Calculated properties

PdCs<sub>2</sub>I<sub>2</sub>Br<sub>4</sub> [I4/mmm], neutral I-on-Br antisite defect, supercell size: 36 atoms, reference: pure elements by r2SCAN+D3(BJ)-ATM (remark: doubtful: it includes the strain energy of another functional's geometry) => E<sub>form</sub> 0.37 eV
Ga<sub>2</sub>In<sub>2</sub>PSb<sub>3</sub> [R-3m], neutral In-site vacancy, supercell size: 32 atoms, reference: pure elements by vdW-DF2 (remark: doubtful: it includes the strain energy of another functional's geometry) => E<sub>form</sub> 0.29 eV
PdCsTe [C2/m], neutral Cs-site vacancy, supercell size: 36 atoms, reference: pure elements by HSE06 (remark: doubtful: it includes the strain energy of another functional's geometry) => E<sub>form</sub> 2.12 eV
Bi<sub>2</sub>Mg<sub>2</sub>NaK [P4mm], neutral Mg-on-Na antisite defect, supercell size: 24 atoms, reference: pure elements by PBEsol => E<sub>form</sub> 1.14 eV
Zn<sub>2</sub>CdO<sub>3</sub> [Pm], neutral O-site vacancy (site 1 of 6), supercell size: 24 atoms, reference: pure elements by mBEEF (remark: doubtful: it includes the strain energy of another functional's geometry) => E<sub>form</sub> 2.85 eV
MoTa<sub>3</sub>S<sub>7</sub>Se [R3m], neutral S-site vacancy (site 4 of 7), supercell size: 36 atoms, reference: pure elements by HSE06+D3(BJ) (remark: doubtful: it includes the strain energy of another functional's geometry) => E<sub>form</sub> 3.05 eV
manganese hexafluorotitanate (MnTiF<sub>6</sub>) [Fm-3m], neutral Ti-site vacancy, supercell size: 32 atoms, reference: pure elements by r2SCAN => E<sub>form</sub> 12.70 eV
Cr<sub>2</sub>La<sub>2</sub>C<sub>3</sub> [C2/m], neutral H in an interstitial position, supercell size: 28 atoms, reference: pure elements by OFR2 (remark: doubtful: it includes the strain energy of another functional's geometry) => E<sub>form</sub> -0.59 eV
BiInMg<sub>14</sub> [P-6m2], neutral He in an interstitial position, supercell size: 48 atoms, reference: pure elements by HSE06 (remark: doubtful: it includes the strain energy of another functional's geometry) => E<sub>form</sub> 1.79 eV
Al<sub>2</sub>SrAs<sub>2</sub> [P6<sub>3</sub>/mmc], neutral As-site vacancy, supercell size: 40 atoms, reference: pure elements by r2SCAN (remark: doubtful: it includes the strain energy of another functional's geometry) => E<sub>form</sub> 3.79 eV
Pt<sub>5</sub>S<sub>4</sub>Se<sub>3</sub>Te<sub>3</sub> [P3m1], neutral Te interstitial, supercell size: 45 atoms, reference: pure elements by r2SCAN (remark: doubtful: it includes the strain energy of another functional's geometry) => E<sub>form</sub> 2.54 eV
Mg5Rh4In [P4/mmm], neutral Mg vacancy (site 1 of 3), 40-atom cell, from the pure elements by optB88-vdW (remark: doubtful: it includes the strain energy of another functional's geometry) => E<sub>form</sub> 3.14 eV
GaBP<sub>2</sub> [P-4m2], neutral Kr in an interstitial position, supercell size: 32 atoms, reference: pure elements by LDA (remark: doubtful: it includes the strain energy of another functional's geometry) => E<sub>form</sub> 5.97 eV
Al<sub>8</sub>CaSr<sub>3</sub> [Cm], neutral Al-site vacancy (site 2 of 4), supercell size: 36 atoms, reference: pure elements by rev-vdW-DF2 (remark: doubtful: it includes the strain energy of another functional's geometry) => E<sub>form</sub> 1.29 eV
Zr<sub>2</sub>TiCr<sub>2</sub>N<sub>5</sub> [R3m], neutral Cr-site vacancy (site 1 of 2), supercell size: 40 atoms, reference: pure elements by MACE-MPA-0 (machine-learned potential) (remark: not the ground state) => E<sub>form</sub> 0.70 eV
Ti<sub>2</sub>Hf<sub>4</sub>CN<sub>5</sub> [P3m1], neutral N-on-C antisite defect, supercell size: 48 atoms, reference: pure elements by r2SCAN => E<sub>form</sub> -1.53 eV
Pt<sub>9</sub>Mg<sub>2</sub>Sb [P4/mmm], neutral Pt-site vacancy (site 2 of 4), supercell size: 24 atoms, reference: pure elements by PBEsol => E<sub>form</sub> 1.64 eV
GaIn<sub>3</sub>As<sub>4</sub> [P-4m2], neutral In-on-Ga antisite defect, supercell size: 32 atoms, reference: pure elements by PET-OMat-S (machine-learned potential) => E<sub>form</sub> 0.09 eV
GaIn<sub>4</sub>Mg<sub>5</sub> [P4/mmm], neutral Mg-site vacancy (site 3 of 3), supercell size: 40 atoms, reference: pure elements by PBEsol => E<sub>form</sub> 0.71 eV
MgCd5Se2Te4 [P3m1], neutral Se vacancy (site 2 of 2), 36-atom cell, from the pure elements by HSE06 (remark: doubtful: it includes the strain energy of another functional's geometry) => E<sub>form</sub> 3.19 eV
Sn<sub>4</sub>CuAg<sub>3</sub>La<sub>2</sub> [P-4m2], neutral Sn-site vacancy (site 3 of 3), supercell size: 30 atoms, reference: pure elements by PBEsol => E<sub>form</sub> 1.53 eV
CdCa<sub>2</sub>As<sub>2</sub> [Cmc2<sub>1</sub>], neutral As-site vacancy (8-fold site), supercell size: 30 atoms, reference: pure elements by HSE06 (remark: doubtful: it includes the strain energy of another functional's geometry) => E<sub>form</sub> 3.28 eV
ZnFe<sub>4</sub>Ta [F-43m], neutral N in an interstitial position, supercell size: 24 atoms, reference: pure elements by PBEsol => E<sub>form</sub> 0.91 eV
aluminum sulfide (Al<sub>2</sub>S<sub>3</sub>) [I4<sub>1</sub>md], neutral Al-on-S antisite defect (2-fold site), 40-atom host supercell, S-rich regime by r2SCAN+D3(BJ)-ATM => E<sub>form</sub> 7.90 eV